Computed values

Formula	Symmetry	System	Method	Result
molybdenum sulfide (MoS2)	-	2D form	PBE+SOC	ionization potential (IP) 5.86 eV
intermetallic MoCo	R-3m	+0.75% (0001) biaxial strain	PBE	electronic DOS in a window of about ±0.4 eV centered on the Fermi energy 1.145 states/eV per atom; largest atomic spin magnetic moment 1.000 μ_B; energy difference ΔE with respect to the unstrained lattice 2.510 meV atom⁻¹; mean in-plane stress (negative in compression) 3.662 GPa